Simulation summary

DFT-r2SCAN predicts that NiIr3 in No. 187 has a mean atomic volume of 13 Å³/atom.

SCAN+rVV10 predicts that Al3Zn2MgSb3Te3 in No. 8 has an orientationally averaged effective hole mass (harmonic average) of 0.218 m_0 and a formation energy referenced to the R3m phases of ZnAlSbTe and MgAlSbTe of 1.943 meV/atom.

DFT-r2SCAN predicts that the (001) surface plane of iron metagermanate clinopyroxene in No. 15 (film 10.0 angstroms in thickness) has a VBM depth below vacuum of 4.6 eV.

HSEsol predicts that CoLaAs2 in No. 129 has a theoretical band gap of 0.0 eV.

DFT-PBEsol gives the (010) surface of Fe2Co2Al7 in C2/m (3.7 Å film) a surface energy γ of 2.3 J/m2.

DFT-r2SCAN predicts that a film with its surfaces parallel to the (11-20) planes of VCrRbCl6 (thickness ~9 Å, F replacing the outermost Cl atoms) has a largest single-site spin moment (m_max) of 2.944 μ_B.

SevenNet-0 (machine-learned potential) gives Zn5Sc4Sr in No. 123 a formation energy from the elements of -0.3 eV/atom.

SevenNet-0 (machine-learned potential) predicts that Sc2AsS in R-3m has a c44 of 37.87 GPa, a Poisson's ratio ν_H in the Hill approximation of 0.318, a polycrystalline longitudinal elastic wave velocity v_l of 5.311 km s⁻¹, a S-wave velocity of the polycrystalline material of 2.744 km s⁻¹ and a Debye temperature derived from elastic moduli of 340.7 K.